{"compound": "W(110)/a-SiO2/W(110) MIM structure with 1.8 added oxygen atoms per nm²", "system": "W atom (bonded to 1 O at 2.48 Å, 1 Si at 2.53 Å and 9 W at 2.74 to 3.27 Å; in the electrode's outer plane) in a stack", "method": "r2SCAN ΔSCF", "remark": "atoms' shifts narrowly missed their lab check; one small model of the interface; the stack has a lower, rebuilt form", "W 4f7/2 binding energy relative to the Fermi level, calibrated to one measured line [eV]": 31.12, "ΔBE (W 4f, vs. electrode-interior mean) [eV]": 0.01}